DFT results

At the mBEEF level, KPd2H (Fd-3m, No. 227) shows an electron effective mass m* of 0.37 m0. According to DFT-PBEsol, Cu3TaS3Te (R3m, No. 160) has an electron effective mass m* of 1.19 m0. At the HISS level, ordered BeZn1.5Cd0.5Te3 (P1, No. 1) shows an electron effective mass m* of 0.19 m0. At the DFT-PBEsol level, In2AlPSb2 (I-4m2) (on the lattice of In2GaPSb2) (remark: doubtful: the gap is so narrow that the bands may be inverted) shows an electron effective mass m* of 0.03 m0. According to DFT-PBEsol, LuAl3O6 (R3, No. 146) has an electron effective mass m* of 0.39 m0. At the MGGAC level, Al5NP4 (I-4, No. 82) (remark: doubtful) shows an electron effective mass m* of 0.32 m0. At the HSE12 level, PbGa2S2Se2 (Cccm) shows an electron effective mass m* of 0.38 m0. According to HISS, NaSeO4 (P-1) has an electron effective mass m* of 0.81 m0.